DFT results

Task: estimate the DFT (PBEsol) result for PdAg4Sn (010) (#12) (t_film = 8.5 Å).
Answer: surface energy per unit area 1.0 J m⁻²

Q: What does r2SCAN meta-GGA give for Ba2AlGa3Se8 (#6)?
A: The average electron effective mass is 0.43 m₀.

Task: estimate the rev-vdW-DF2 result for ZrSn2TiTe8 (#12).
Answer: atomic volume 31 Å3/atom

Task: estimate the PBEsol+DMFT result for Ta4WMo (110) (#123) (t_film = 4.5 Å).
Answer: calculated E_gap 0.0 eV

Task: estimate the r2SCAN meta-GGA result for TiFe2Al5 (100) (#139) (t_film = 5.9 Å).
Answer: total magnetic moment per atom 0.7 Bohr magnetons per atom

Task: estimate the HSE06 hybrid DFT result for BaNiCu2 (11-20) (#160) (t_film = 6.3 Å).
Answer: vacuum work function 2.8 eV

Task: estimate the r2SCAN meta-GGA result for a germanium atom occupying a phosphorus lattice site in NaScP2S6 (#43) (doped with 12.5% germanium).
Answer: total spin moment per cell 1 Bohr magnetons and largest on-site spin moment 0.089 Bohr magnetons

Task: estimate the r2SCAN+rVV10 result for trirutile-type NiTa2O6 (100) (t_film = 4.7 Å).
Answer: surface energy per unit area 1.5 J m⁻²

Q: What does DFT (PBEsol) give for BaMg2PtAu (#107)?
A: The frequency of the lowest Γ-point optical mode (negative values denote imaginary frequencies) is 73.31 cm^-1.

Q: What does HISS give for MgHfPtPd (110) (#216) (t_film = 4.6 Å)?
A: The vacuum work function is 3.9 eV.

Q: What does DFT (PBEsol) give for the (100) surface of Mg2CdZn2Te5 (I-4m2) (8.9 Å film)?
A: The ionisation energy is 5.4 eV.

Q: What does SOGGA give for the (001) surface of Rh2Sn (Pnma) (4.0 Å film) (remark: doubtful: it includes the strain energy of another functional's geometry)?
A: The surface energy per unit area is 2.0 J m⁻².

Task: estimate the MS-B86bl result for a neutral gold vacancy (site 3 of 7) in Au14CuGe (#38) (32-atom supercell, referenced to the pure elements) (remark: doubtful: it includes the strain energy of another functional's geometry).
Answer: defect formation enthalpy ΔH_f 0.5 eV

Task: estimate the DFT (PBEsol) result for Fe5Pt3Pd2 (#123).
Answer: total magnetic moment per atom 1.6 Bohr magnetons per atom

Task: estimate the DFT (PBEsol) result for CdGa2GeO6 (001) (#15) (t_film = 7.9 Å).
Answer: surface energy per unit area 1.2 J m⁻²

Task: estimate the r2SCAN meta-GGA result for Sb substituting for Te (site 1 of 5) in Pb7HgTe8 (Pmmm) (1 in 16).
Answer: substitution energy E_sub 1.4 eV

Task: estimate the DFT (PBEsol) result for a cadmium atom occupying a platinum lattice site in Cu3Au-type PtCu3 (substitution level 1/8).
Answer: substitution energy E_sub 0.4 eV

Q: What does r2SCAN+D4 give for Fr2KAgF6 (Fm-3m)?
A: The N(E) within ~0.4 eV of E_F is 0.555 states/eV per atom.

Q: What does DFT (PBEsol) give for substitutional manganese in α-Fe (substitution level 1/32)?
A: The N(E) within ~0.4 eV of E_F is 0.960 states/eV per atom, the spin polarization near the Fermi level is 36.38 %, the total spin moment per cell is 66.29 Bohr magnetons and the largest on-site spin moment is 2.252 Bohr magnetons.

Q: What does r2SCAN+D3(BJ) give for a neutral selenium vacancy (site 3 of 4) in TiZr2TaSe8 (#12) (24-atom supercell, referenced to the pure elements)?
A: The defect formation enthalpy ΔH_f is 2.9 eV.

Task: estimate the r2SCAN meta-GGA result for K2AgAuC4 (#47).
Answer: KAgC2–KAuC2 mixing energy (P42/mmc endmembers as reference) -0.606 meV/atom

Task: estimate the DFT (PBEsol) result for the neutral boron interstitial in Au3Cu13 (#38) (32-atom simulation cell, Au-rich chemical potentials).
Answer: defect formation enthalpy ΔH_f 1.6 eV

Task: estimate the SevenNet-l3i5 (machine-learned potential) result for LaZn2In (#51).
Answer: ΔH_f -0.4 eV per atom

Task: estimate the r2SCAN meta-GGA result for substitutional manganese in fcc Ti (substitution level 1/27).
Answer: substitution energy E_sub 0.0 eV